First-principles data

DFT (r2SCAN) predicts that S at a vacancy trap on the Si sublattice of cubic CoSi (cobalt monosilicide) [P2₁3, cubic] (S coordinated by 7 Co and 6 Si) has a shortest S-Co interatomic distance of 2.23 angstrom, a shortest S-Si interatomic distance of 2.78 angstrom and an off-centre distance of sulfur from the closest ideal silicon site (vacated) of 0.05 angstrom.